Calculated properties

r2SCAN run on tetragonal Al2 Au5 (I4/mmm), at a pressure of 2.5 GPa finished: lattice constant a = 3.326 Å, lattice constant c = 20.68 Å, density = 15.08 g/cm³, mean distance to the nearest neighbour = 2.741 Å, mean distance from the Au site to its 14 nearest neighbours = 2.971 Å; vs observed: Al2 Au5 (orthorhombic) at ambient pressure: density = 14.9 g/cm³
LDA run on tetragonal Ga₂Te₅ (digallium pentatelluride) (I4/m), uniaxial strain ε = +3% along [100] (remark: doubtful) finished: mean electron mass = 0.19 m_e
r2SCAN run on rhombohedral Ca1 La2 O6 Rh1 (R-3) finished: volume = 13.6 Å³/atom
optB88-vdW run on monoclinic Se6 Ta1 Ti2 (C2/m) finished: density of states within about 0.2 eV of the Fermi level = 0.441 states/eV per atom
MACE-MPA-0 (machine-learned potential) run on hexagonal Li2 O4 Pb1 Sn1 (P-6m2) finished: lowest optical phonon at the zone centre (negative if imaginary) = 57.53 cm⁻¹
r2SCAN run on Lu4Sc2CoO12 (P1) finished: net moment = 0.16 μB/atom
PBEsol run on anatase-type zirconia finished: density = 4.796 g/cm³, mean distance to the nearest neighbour = 2.067 Å, lattice constant a = 4.001 Å, lattice constant c = 10.66 Å, shortest distance from Zr to another atom = 2.067 Å; vs observed: ZrO2 (baddeleyite, P21/c): density = 5.89 g/cm³
r2SCAN run on tetragonal Au3 Sc4 Zn1 (P4/mmm) finished: volume = 19.2 Å³/atom